Computed values

Task: estimate the PET-MAD-S 1.6 (machine-learned potential) result for ordered In<sub>0.25</sub>Ga<sub>0.75</sub>As<sub>0.5</sub>Sb<sub>0.25</sub>P<sub>0.25</sub> [No. 6].
Answer: longitudinal sound speed in the polycrystalline material 4.482 km/s, v<sub>t</sub> (polycrystal) 2.565 km/s and Debye temperature from elastic constants 289.9 K